compound, space group, case, theory, computed smallest valence-to-conduction band gap at the same k-point [eV]
HfZrO4 (HZO), "P-4m2, tetragonal", "biaxial ε_∥ = +1%, (001) plane", HSE06@PBE, 6.215